ScPt5Al2 in I4/mmm, (114) surface | DFT (r2SCAN) | work function 4.9 eV
TmNiSi2 in Cmcm, (111) face, spin-paired calculation | DFT (r2SCAN) | work function 4.3 eV
HoRuSi2 in P2_1/m, (10-1) face | DFT (r2SCAN) | work function 3.4 eV
tetragonal Mo5Si3 in I4/mcm, (100) surface | DFT (r2SCAN) | work function 4.1 eV
TaZn2 in P6_3/mmc, (10-10) face | DFT (r2SCAN) | work function 4.5 eV
In2Bi in P6_3/mmc, (10-12) face | r2SCAN+rVV10 | work function 4.1 eV
Zr5Al3C in P6_3/mcm, (11-20) face | DFT (r2SCAN) | work function 4.4 eV
RhSnS in P2_1/c, (001) face | r2SCAN+rVV10 | work function 4.8 eV